Simulation summary

## amorphous InGaZnO4 generated with a cooling rate of 3 K/ps, O atom (bonded to 1 In, 2 Ga and 1 Zn; 2.88 Å from the defect) at an O vacancy holding one H (charge +1; as H on metal; the missing O was bonded to 1 In, 1 Ga and 2 Zn; nearest metals Zn at 1.7 Å, Zn at 1.8 Å, Ga at 2.1 Å, In at 3.0 Å and Zn at 3.2 Å)
DFT (r2SCAN) results
remark: not checked against measurements; a learned potential made the glass; includes a lasting rearrangement of the glass; without the cell's charged background, about 0.2 eV higher per unit of positive charge; with the core hole its sign may differ
initial-state O 1s binding-energy shift (relative to its element's mean in the defect-free film): 0.52 eV
initial-state O 1s binding-energy shift (relative to the same atom without the defect): 0.05 eV

## bare Ru(0001) surface, tetrakis(dimethylamido)hafnium adsorbed on a full inhibitor layer of acetylacetone (enol) (bound by Hacac → C5H7O2* + ½ H2; 2.5 per nm²), 1.57 nm² supercell
transition-state theory on rev-vdW-DF2//r2SCAN+rVV10 results
remark: not checked against measurements; with estimated vibrations
Arrhenius activation energy of molecular desorption (250 °C): 0.71 eV
log10 of the rate constant of molecular desorption in s⁻¹ (150 °C): 10.6
log10 of the rate constant of molecular desorption in s⁻¹ (250 °C): 12.2